DFT results

TiIr (Cmmm) by r²SCAN -> calculated density 13.44 g cm⁻³, energy relative to the most stable decomposition products -63 meV/atom, energy of cohesion 6.84 eV per atom, Fermi-level density of states 0.64 per eV per atom
Sr3MgCdSb2Te2 (P3m1), (01-11) surface by r²SCAN+rVV10 -> surface energy γ 0.58 J/m²
Ni2Pt2Zn3Ge (P4/mmm), (110) surface, no spin by r²SCAN -> work function Φ 4.75 eV
CsCu3O2 (P-3m1), (0001) surface, another cut by r²SCAN (remark: may be polar) -> surface energy γ 0.65 J/m²